When the bound O–vacancy pair, with the vacancy on the Si site, in hexagonal NbSi2 [No. 180] (O coordinated by 1 Si) is calculated with r2SCAN (remark: not checked against measurements), the interstitial O–vacancy binding energy without zero-point correction (positive = attractive) is 1.64 eV and the ZPE-corrected binding energy of interstitial oxygen to the vacancy (positive for attraction) is 1.65 eV.